[r2SCAN meta-GGA] ScNi₂Ga [#194]: root mean square Fermi velocity = 4.19 10⁵ m/s, Drude plasma frequency for E ∥ a = 5.24 eV, ω_p (E ∥ b) = 5.24 eV, plasma frequency for light polarized along c = 3.98 eV